{"compound": "Al4 Ba1 O9 Sr2", "space_group": "R-3m, No. 166", "method": "MACE-MPA-0+D3(BJ) (machine-learned potential)", "minimum optical phonon frequency ω_min at the Γ point (imaginary modes negative) [cm-1]": -73.48}
{"compound": "Ag5 Cu1", "space_group": "P4/mmm, No. 123", "method": "PET-OMAD-S (machine-learned potential)", "remark": "without LO-TO splitting", "highest phonon wavenumber at q = 0 (without LO–TO splitting) [cm-1]": 201}
{"compound": "In3Ga5Se5S3", "space_group": "P3m1", "method": "MACE-MPA-0+D3(BJ) (machine-learned potential)", "compression modulus [GPa]": 34}
{"compound": "Hg1 Mg3 S2 Se2", "space_group": "R3m, No. 160", "method": "r²SCAN", "orientationally averaged effective hole mass (harmonic average) [m_0]": 0.449}